Simulation summary

Mg substituting for Si at the (114)[1-10] symmetric tilt grain boundary in C11b WSi2 (substituting for Si 3.0 Å from the boundary plane, one solute atom per 0.82 nm²) was studied in r²SCAN (remark: not checked against measurements), where its E<sub>seg</sub> vs. substitutional solute in bulk WSi<sub>2</sub> (E<sub>seg</sub> < 0: segregation favored) equals 0.24 eV.